First-principles data

1. delafossite copper indium oxide (R-3m, no. 166): DFT-LDA electron effective mass 0.49 electron masses
2. magnesite (magnesium carbonate) (R-3c, no. 167): r2SCAN meta-GGA lattice constant a 4.634 Å, lattice constant c 14.89 Å, density 3.033 g/cm³, mean distance to the nearest neighbour 1.450 Å; vs measured: a = 4.633, c = 15.016 Å (magnesite), density 2960 kg/m³ (298 K)